Simulation summary

We ran r²SCAN+rVV10 on the (100) surface plane of kyawthuite (BiSbO₄) and found that its surface energy is 0.96 J/m2.